Calculated properties

Q: What does DFT (LDA) give for GaAl2P2As [P3m1] ((0001) biaxial strain, ε∥ = +3%, ε⊥ = 0)?
A: The CBM effective mass is 0.12 mₑ.

Q: What does DFT (LDA) give for HgMgS2 [R3m] (remark: without LO-TO splitting)?
A: The highest Γ-point phonon frequency is 341 cm^-1.

Task: estimate the PET-MAD-S 1.6 (machine-learned potential) result for AlB2-type hafnium diboride.
Answer: E_f -1.08 eV atom⁻¹
Experimentally, it has a formation enthalpy of -80 kcal/mol (298 K).

Task: estimate the DFT-PBE result for NbMo [Pm-3m].
Answer: compression modulus 216 GPa